DFT results

r²SCAN on HSE06 geometries run on monoclinic ZrO2 [P21/c], S on O's site, charge -1, spin 1/2, on the O site with 3 Zr at a mean 2.09 Å, about C1 symmetry, nucleus: Zr with 7 O at 2.03 to 2.32 Å, 4.0 Å from the atom with the most spin (remark: hardly checked against measurements for such a metal; much of the isotropic part may be the PAW potential's error; the isotropic part is numerically unsure by about 3 MHz; the orbital term is left out, and may be large; the isotropic part lacks core polarization; in a test radical the isotropic part was over 25% off the all-electron value) finished: isotropic ⁹¹Zr hyperfine coupling a = 3.76 MHz